Computed values

With PBEsol, we obtain for a (110) surface slab of HfPt2Au (~12 Å thick, outermost Au replaced by Ag) a density of states within about 0.2 eV of the Fermi energy of 0.360 states/eV per atom.

Calculations on TaNbNi2Pt2 [Pmm2, #25] with optB88-vdW (remark: doubtful: it includes the strain energy of another functional's geometry) yield an E_mix (ref. NbNiPt and TaNiPt, both Pmmn) of 1.856 meV atom⁻¹.

With HSE06, we obtain for the (001) surface of Mn4GeS8 [F-43m] (9.3 Å film) a magnetization M of 1.23 μB/atom.

Calculations on a neutral Nb vacancy in VTa4NbC6 [P3m1] (48-atom cell) with r2SCAN+SOC yield a density of states within about 0.4 eV of the Fermi energy of 0.308 states/eV per atom.

With PBEsol, we obtain for a neutral Pd vacancy (site 2 of 5) in MnPd12Sb3 [P4/mmm] (32-atom cell, from the pure elements) a formation energy of 1.08 eV.

With PBEsol, we obtain for a neutral Sb-site vacancy (VSb) (8-fold site) in LaAgSb2 [P4/nmm, #129] (supercell size: 32 atoms, reference: pure elements) a formation energy of 1.42 eV.

Calculations on the (001) surface of Ca4In2O [I41/amd] (13.7 Å film) with HSE06 yield a computed E_g of 0.00 eV.

With LDA, we obtain for the (100) surface of stishovite (SiO2) [P42/mnm] (6.3 Å film) an E_vac − E_VBM of 9.04 eV. Experimentally, SiO2 (amorphous) has an ionisation energy of 9.4 eV.

With PBEsol, we obtain for Mn substituting for Sn in ilmenite-type ZnSnO3 [R-3] (1 in 8) a substitution energy of -0.03 eV.

Calculations on Hf5In2 [C2/m] with LDA (remark: doubtful: it includes the strain energy of another functional's geometry) yield a formation energy of -0.15 eV atom⁻¹.

With r²SCAN, we obtain for Sn substituting for Sc in ScAlO3 perovskite [Pnma] (1 in 8) a total spin magnetic moment of the cell of 1 Bohr magnetons and a highest spin moment of any atom of 0.224 Bohr magnetons.

With PBEsol, we obtain for Ga-site Zn (ZnGa) in In2GaP3 [Pmn2_1, #31] (1-in-4 replacement) a substitution energy of 0.86 eV.

With r2SCAN+rVV10, we obtain for a 2D form of NiBi2F8 a CBM depth below vacuum of 5.00 eV.

Calculations on GaAlBP3 [P1, #1] with r²SCAN yield a ρ_calc of 3.231 g/cm^3, a ⟨d_NN⟩ of 2.116 Å and an average distance between Ga and its 4 nearest neighbours of 2.340 Å.

Calculations on Ir-site Pb (PbIr) in Hf2ZrIrN [Cmcm, #63] (1-in-6 replacement) with r²SCAN yield a lattice constant a of 3.307 Å, a lattice constant b of 11.47 Å, a lattice parameter c of 8.866 Å, an average nearest-neighbor distance at the 6-coordinate dopant site of 2.908 Å and a change in cell volume per atom of 1.748 %.

Calculations on Al substituting for Si (9-fold site) in Zr5Si3 [Fmmm] (1 in 12) with HSE06 yield a substitution energy of 1.48 eV.